DFT results

At the r2SCAN+rVV10 level, the (10-12) facet of hexagonal LiTaTe<sub>2</sub> (lithium tantalum telluride) (P6<sub>3</sub>/mmc, hexagonal) shows a γ<sub>surf</sub> of 0.6 J m⁻². According to DFT-r2SCAN, the (111) surface of CaAg3Zn2V2O12 (Pn-3) has a γ<sub>surf</sub> of 0.9 J m⁻². At the r2SCAN+rVV10 level, the (011) surface of Mg3(BO3)2 (Pnnm) shows a γ<sub>surf</sub> of 1.1 J m⁻². According to DFT-r2SCAN, the (10-10) hexagonal intermetallic Sc<sub>2</sub>Mg<sub>3</sub>Sn<sub>3</sub> surface (P6<sub>3</sub>/mcm, hexagonal) has a γ<sub>surf</sub> of 0.9 J m⁻². According to r2SCAN+rVV10, the (011) facet of orthorhombic Cs<sub>3</sub>CaSn<sub>2</sub>Br<sub>9</sub> (cesium calcium tin bromide) (Pnma, orthorhombic) has a γ<sub>surf</sub> of 0.2 J m⁻². At the DFT-r2SCAN level, the (2-1-13) trigonal Li<sub>3</sub>AgAu<sub>2</sub>Ga<sub>6</sub>O<sub>12</sub> surface (P-31m, trigonal) (remark: may be polar) shows a γ<sub>surf</sub> of 1.1 J m⁻². According to DFT-r2SCAN, the (110) tetragonal intermetallic RbIn<sub>31</sub> surface (I4/mmm, tetragonal) (remark: perhaps lowered by a distortion) has a γ<sub>surf</sub> of 0.3 J m⁻². According to r2SCAN+D4, the (0001) surface of V2AsTe3I (P3m1) has a γ<sub>surf</sub> of 0.1 J m⁻². According to DFT-r2SCAN, the (0001) facet of trigonal Mn<sub>4</sub>FeGe<sub>3</sub> (manganese iron germanide) (P-31m, trigonal) has a γ<sub>surf</sub> of 1.3 J m⁻². At the DFT-r2SCAN level, the (010) facet of orthorhombic AuSnO<sub>4</sub> (gold tin oxide) (Cmmm, orthorhombic) shows a γ<sub>surf</sub> of 0.7 J m⁻². According to r2SCAN+rVV10, the (210) facet of cubic Ca<sub>3</sub>MgS<sub>4</sub> (calcium magnesium sulfide) (Pm-3m, cubic) has a γ<sub>surf</sub> of 0.8 J m⁻². At the r2SCAN+rVV10 level, the (20-21) beta-YSF surface (remark: perhaps lowered by a distortion) shows a γ<sub>surf</sub> of 0.9 J m⁻². According to DFT-r2SCAN, the (001) orthorhombic intermetallic SrOsAl<sub>4</sub> surface (Pmma, orthorhombic) has a γ<sub>surf</sub> of 0.8 J m⁻². At the DFT-PBEsol level, the (100) facet of cubic Mo<sub>3</sub>Sb (molybdenum antimonide) (Pm-3n, cubic) shows a γ<sub>surf</sub> of 1.9 J m⁻². At the DFT-PBEsol level, the (101) facet of orthorhombic TiVB<sub>3</sub> (titanium vanadium boride) (Cmcm, orthorhombic) shows a γ<sub>surf</sub> of 3.7 J m⁻². At the DFT-r2SCAN level, the (02-27) facet of rhombohedral Sr<sub>3</sub>Sc<sub>4</sub>O<sub>9</sub> (strontium scandium oxide) (R3, rhombohedral) shows a γ<sub>surf</sub> of 1.2 J m⁻². According to DFT-r2SCAN, the (11-20) facet of rhombohedral Tm<sub>3</sub>Bi<sub>13</sub>O<sub>24</sub> (thulium bismuth oxide) (R3, rhombohedral) (remark: perhaps lowered by a distortion) has a γ<sub>surf</sub> of 0.5 J m⁻². According to r2SCAN+rVV10, the (02-21) rhombohedral CdSc<sub>2</sub>SeS<sub>3</sub> surface (R-3m, rhombohedral) has a γ<sub>surf</sub> of 0.9 J m⁻². According to r2SCAN+U, the (310) facet of cubic MoO<sub>3</sub> (molybdenum oxide) (I-43m, cubic) has a γ<sub>surf</sub> of 0.5 J m⁻². According to r2SCAN+rVV10, the (101) surface of Zn3In3As4Te2 (P-4m2) has a γ<sub>surf</sub> of 0.7 J m⁻². At the DFT-r2SCAN level, a (01-1)-oriented Ge3 Mg1 O9 Ti1 surface (P-1) shows a γ<sub>surf</sub> of 1.2 J m⁻². According to r2SCAN+U, the (01-18) facet of rhombohedral AgFe(CO<sub>3</sub>)(SeO<sub>3</sub>) (R3, rhombohedral) (remark: perhaps lowered by a distortion) has a γ<sub>surf</sub> of 0.4 J m⁻². According to r2SCAN+rVV10, the (210) tetragonal ordered Sn<sub>0.2</sub>Ge<sub>0.8</sub> surface (I4<sub>1</sub>/a, tetragonal) has a γ<sub>surf</sub> of 1.2 J m⁻². According to r2SCAN+U+rVV10, the (010) facet of monoclinic TiV<sub>2</sub>O<sub>7</sub> (titanium vanadium oxide) (C2/c, monoclinic) has a γ<sub>surf</sub> of 0.9 J m⁻².